Crystal & Space group & Case & Functional & Unit-cell parameter a [Å] & Unit-cell edge length c [Å] & Mass per unit volume [g cm⁻³] & Average nearest-neighbor distance [Å] & Shortest bond length from Pd to its first coordination sphere [Å] & First-shell Pd bond distance (max.) [Å] \\
\hline
Hf4PtPd & P4/mmm & -2.4% uniaxial strain along [001] & DFT (r2SCAN) & 3.316 & 10.43 & 14.70 & 2.865 & 2.872 & 2.872 \\